DFT results

HfNi2Si2/SiGe (110) contact by r²SCAN with HSE06 band edges (remark: this method failed its lab check) => n-type barrier height 0.65 eV, p-type barrier height 0.39 eV
Mo_Ti at the C49-TiSi2(010)/Si(001) interface, impurity sheet density 1.69×10¹⁴ cm⁻² by hybrid DFT (HSE06) (remark: an idealized interface; the same calculation in r2SCAN failed its lab check) => electron SBH 0.50 eV, p-type SBH 0.65 eV
La2Sb/Ga2AsP (001) contact by r²SCAN with HSE06 band edges (remark: this method failed its lab check) => n-type barrier height 0.75 eV, p-type barrier height 1.06 eV
P63/mmc AuSn(10-11) on C2/m CuNbO3(110) by r²SCAN+rVV10 with HSE06 band edges (remark: this method failed a lab check: a barrier's change between two metals on one substrate) => n-type barrier height 0.29 eV, p-type barrier height 1.96 eV